{"formula": "adsorbate layer of CH3C on NbSi2(10-12) with Si termination", "case": "lateral cell area: 1.53 nm²", "xc": "rev-vdW-DF2", "work function (0.7 per nm²) [eV]": 4.83, "mean Bader charge per adsorbate (0.7 per nm²) [e]": -1.63, "work function (2.6 per nm²) [eV]": 4.49, "mean Bader charge per adsorbate (2.6 per nm²) [e]": -1.59, "work function (3.9 per nm²) [eV]": 4.27, "mean Bader charge per adsorbate (3.9 per nm²) [e]": -1.51}